{"formula": "polar Pca2₁ Hf₀.₅Zr₀.₅O₂ containing Ba on 6.25% of cation sites together with compensating O-site vacancies on 3.12% of O sites", "case": "clamped to the polar phase's (001) plane at -2% biaxial strain, in its own lowest orientation, one quasi-random Hf15Zr15Ba2O62 cell", "xc": "r2SCAN+rVV10", "effective coordination number of Ba": 6.7, "mean bond length of Ba [Å]": 2.612, "effective coordination number of Hf": 6.6, "mean bond length of Hf [Å]": 2.125, "effective coordination number of Zr": 6.4, "mean bond length of Zr [Å]": 2.137}
{"formula": "Ruddlesden-Popper-type Sr₄Ti₃O₁₀ with barium substituting for 2 of the strontium atoms in 2 formula units", "case": "lowest arrangement found, stress-free, space group Cm", "xc": "r2SCAN+rVV10", "remark": "not checked against measurements", "effective coordination number of Ba": 12.0, "largest displacement of Ba from its ideal site [Å]": 0.01, "mean bond length of Ti [Å]": 1.963, "shortest bond of Ti [Å]": 1.923, "effective coordination number of Ti": 6, "largest displacement of Ti from its ideal site [Å]": 0.12}
{"formula": "barium-doped HfO₂, antipolar orthorhombic phase (Pbca), 6.25% of cation sites doped, 3.12% of oxygen sites vacant as compensation", "case": "clamped to the polar phase's (111) plane at +2% biaxial strain, in its own lowest orientation, one quasi-random Hf30Ba2O62 cell", "xc": "r2SCAN+rVV10", "effective coordination number of Ba": 7.4, "mean bond length of Ba [Å]": 2.647, "effective coordination number of Hf": 6.5, "mean bond length of Hf [Å]": 2.137, "effective coordination number of O": 3.2, "mean bond length of O [Å]": 2.138}